Simulation summary

| Compound | Space group | Case | Functional | Remark | Ionization potential [eV] |
|---|---|---|---|---|---|
| PbSnTe2(010) slab | C2/m | 11.5 Å film | r²SCAN+rVV10 | - | 4.49 |
| ordered ZnS0.6Se0.2Te0.2(010) slab | Imm2 | 7.9 Å film | DFT (r2SCAN) | - | 5.38 |
| antifluorite potassium hexabromoplatinate(IV) | - | (111) surface, 12.2 Å film | HSE06@PBE | - | 7.11 |
| ε-lutetium sulfide(0001) slab | - | 6.0 Å film | AM05 | - | 4.40 |
| MoSeTe | P3m1 | two-dimensional structure, 1 layer | DFT (LDA) | doubtful | 5.75 |
| HfGeTe4(110) slab | Cmc2_1 | 11.5 Å film | HSE06@PBE | - | 5.06 |
| ordered Ga0.5Al0.5Bi(11-20) slab | P3m1 | 11.2 Å film | DFT (r2SCAN) | - | 4.54 |
| 1T-hafnium diselenide | - | two-dimensional structure, 2 layers | DFT-PBE | - | 5.62 |